Formula & Space group & System & Functional & Remark & Result \\
\hline
bare (0001)-oriented ruthenium surface & - & N atom (in C10H24N3W; bonded to 2 C and W) of reacted W(NtBu)2(NMe2)2 (split into C10H24N3W (on Ru) and C2H6N (on Ru)), adsorption density 0.63 nm⁻² & r²SCAN+rVV10 & other products may be lower & shortest N-C bond distance 1.45 Å; length of the longest nitrogen–carbon bond 1.46 Å; length of the N–W bond 1.96 Å; height h above the top non-H atom of the adsorbate-free slab 3.5 Å \\
InCp adsorbed on amorphous InGaZnO4 with 6.9 OH per nm² & - & non-dissociative adsorption, θ = 0.86 nm⁻² & r²SCAN+rVV10 & partly dissociated, with a bond stretched by over 18%; one small patch, and a learned potential made the glass; the surface is metastable, as it has a lower form & shortest adsorbate–surface In–O distance 2.23 Å; shortest adsorbate–surface C–Ga distance 2.22 Å; largest In-C bond length change, adsorbed minus free molecule 1.261 Å; largest change in C-C bond length on adsorption -0.035 Å \\
α-quartz silicon dioxide & P3$_{2}$21, No. 154 & N–P defect pair (NO–PSi), charge 0, C1 symmetry, local vibrational mode: the 3rd highest of 3, in a phonon gap & r²SCAN & its lab check passed, but had no case like this & mode frequency (harmonic) 1007 1/cm \\
Ta_6 on clean monoclinic HfO$_{2}$(-111) & - & lowest-energy structure found, unreacted with the surface & HSE06+D3(BJ)//r²SCAN+rVV10 & the same calculation in r2SCAN+rVV10 missed its lab check & per-atom atomization energy of the supported cluster, to free atoms and the bare surface 5.93 eV \\